Calculated properties

formula & space group & case & functional & remark & result & experiment \\
\hline
IrInBi & F-43m & (110) surface, 6.8 Å film & LDA & - & density of states within about 0.2 eV of the Fermi energy 0.647 states/eV per atom & - \\
rhombohedral MgCd$_{2}$Zn$_{3}$O$_{6}$ & R3 & substitutional copper on the cadmium site (site 2 of 2), site fraction 1/4 & GGA-PBEsol & - & net spin magnetisation per cell 1.013 μB; highest spin moment of any atom 0.575 μB & - \\
MoGeSi & Cmcm & - & SevenNet-0 (machine-learned potential) & - & bulk modulus B 163 GPa & - \\
monoclinic Co$_{3}$Pd$_{2}$ & C2/m & - & SevenNet-0 (machine-learned potential) & - & atomic volume 13.0 Å^3/atom & - \\
monoclinic Cd$_{2}$ZnS$_{3}$ & C2 & (100) slab, 12.0 Å thick film & PET-OMat-S+D3(BJ) (machine-learned potential) & - & surface energy 0.59 J/m2 & - \\
rhombohedral In$_{2}$GaAlO$_{6}$ & R3 & - & GGA-PBEsol & - & ΔE$_{f}$ -2.03 eV/atom & - \\
orthorhombic MgCdZnS$_{2}$O & Cmc2$_{1}$ & - & SevenNet-l3i5 (machine-learned potential) & - & ΔE$_{f}$ -1.16 eV/atom & - \\
tetragonal LuSi$_{2}$NbO$_{8}$ & I-4m2 & - & GGA-PBE & - & atomic volume 11.1 Å^3/atom & - \\
trigonal TiSnS$_{4}$ & P-3m1 & neutral sulfur vacancy defect (next to 3 Sn), 24-atom cell, chemical potentials of the pure elements & SevenNet-l3i5 (machine-learned potential) & doubtful: it includes the strain energy of another functional's geometry & formation energy 1.31 eV & - \\
monoclinic TiSiN$_{2}$O & Cc & (010) slab, 5.8 Å thick film & MACE-MPA-0 (machine-learned potential) & - & surface energy 1.29 J/m2 & - \\
rhombohedral KTiPBr & R3m & (11-20) slab, 7.5 Å thick film & LDA & doubtful: the gap is so narrow that the bands may be crossed or inverted & calculated lowest direct bandgap 0.106 eV & - \\
trigonal Hf$_{2}$TiCN$_{2}$ & P3m1 & neutral nitrogen vacancy defect (site 1 of 4), supercell size: 36 atoms & GGA-PBE & - & mean radial shift ⟨Δr⟩ of the defect's first neighbours (negative if inward) 0.101 Å; displacement d$_{max}$ of the most displaced host atom 0.166 Å & - \\
trigonal CaAs$_{2}$O$_{6}$ & P-31m & - & r²SCAN & - & ΔE$_{f}$ -1.98 eV/atom & - \\
Hf2Ti4C3N3 & Cm & neutral Hf vacancy (next to 2 C and 4 N), 36-atom cell, from the pure elements & r²SCAN & - & formation energy 4.99 eV & - \\
monoclinic Co$_{4}$PdPtNi$_{8}$ & P2/m & - & GGA-PBE & - & Pd–neighbour distance averaged over the 12 closest atoms 2.624 Å; Pt–neighbour distance averaged over the 12 closest atoms 2.620 Å & - \\
monoclinic NaFeO$_{2}$ & C2/m & - & GGA-PBEsol & - & highest spin moment of any atom 3.605 μB & NaFeO2 (β, Pna21): ordered moment = 4.2 μB (for Fe, 290 K) \\
cubic Cs$_{3}$KNa$_{4}$Se$_{4}$ & P-43m & - & PBEsol+D3 & - & m$_{e}$* 0.28 m_e & - \\
monoclinic Cd$_{3}$HgTe$_{4}$ & Cm & (010) slab, 4.6 Å thick film & GGA-PBEsol & - & surface energy 0.19 J/m2 & - \\
rhombohedral InTe & R3m & 2D form, N = 2 layers & LDA & doubtful & E$_{vac}$ − E$_{VBM}$ 5.22 eV & - \\
MgCdCl4 & C2/m, #12 & two-dimensional (2D) nanosheet, thickness 1 layer & PBE+D3(BJ) & - & average nearest-neighbor distance 2.543 Å; thickness between the outermost atoms 2.894 Å; unit-cell parameter a 3.721 Å; unit cell dimension b 6.494 Å & - \\
PdNiZn2 & Pmmm & (110) surface, 6.5 Å film & r²SCAN & - & density of states within about 0.2 eV of the Fermi energy 0.370 states/eV per atom & - \\
tetragonal Si$_{2}$GeN$_{4}$ & I-42d & - & GGA-PBE & - & atomic volume 10.3 Å^3/atom & - \\
LaYAl2O6 & R32 & Pb substituting for Al, 1 in 8 & GGA-PBE & - & net spin magnetisation per cell 1 μB; highest spin moment of any atom 0.242 μB & - \\
orthorhombic GaAl$_{2}$P$_{2}$As & Imm2 & - & SevenNet-l3i5 (machine-learned potential) & - & ΔE$_{f}$ -0.54 eV/atom & - \\